First-principles data

trigonal CdTa5S12 in P3, two widely spaced dopants by r²SCAN+D3(BJ) → shortest Cd···Cd pair distance d_min 6.816 Å
trigonal CdTa5Se12 in P3, pair in the close arrangement by rVV10 → shortest Cd···Cd pair distance d_min 3.531 Å
hexagonal Au6CdMg9 in P-6, pair in the close arrangement by DFT-r2SCAN → shortest Cd···Cd pair distance d_min 2.818 Å